H-terminated Si(001)-(2×1) with one C atom in the nearest equivalent surface site not bonded to the reaction site, reaction H* + H* → H2(g) (recombinative desorption) at neighbouring atoms of two dimers in one row (Si-H and Si-H), 2.36 nm² supercell
functional: r²SCAN+rVV10
TS distance between the two H atoms that become bonded: 0.82 Å
transition-state interatomic distance of the Si–H bond broken in the reaction, smaller of two values: 2.21 Å
R(Si-H) in the transition-state geometry, longer of the two bonds broken: 2.22 Å
minimum possible magnitude of the imaginary frequency at the saddle point: 439 cm^-1